We ran rev-vdW-DF2 on CH3C(CH)CHC(CH)CH3* + O* -> CH3C(C)CHC(CH)CH3* + OH* on Ru (10-15) and found that its r(C···H) of the scissile bond in the transition structure is 1.33 Å, its dTS(H-O), forming bond is 1.35 Å, its ν_imag of the transition state (magnitude, slab frozen) is 1379 cm^-1, its Bader charge on the adsorbate in the transition state (net) is -1.52 e and its ZPE(TS) − ZPE(reactant state) is -0.19 eV.